First-principles data

Within HSE, a vanadium substitutional on In in bixbyite diindium trioxide (charge 0, spin 1, on the In site with 6 O at a mean 2.19 Å, about C2 symmetry, nucleus: In with 6 O at 2.13 to 2.24 Å, 3.82 Å from the atom with the most spin, mean of 2 alike) (remark: the isotropic part lacks core polarization) is found to have a principal ¹¹⁵In hyperfine value (smallest in size) of 12.9 MHz, a principal ¹¹⁵In hyperfine value (middle in size) of 13.0 MHz and a principal ¹¹⁵In hyperfine value (largest in size) of 14.7 MHz.